When a (010)-oriented surface of Cd3 Mg2 Se1 Te4 (Cm) (6.9 Å thick) is calculated with GGA-PBE, the IP is 5.52 eV.
We ran r²SCAN on a neutral Ba vacancy in Ba2TiPbO6 (P4mm) (30-atom cell) and found that its max. atomic spin moment ms is 0.620 μB.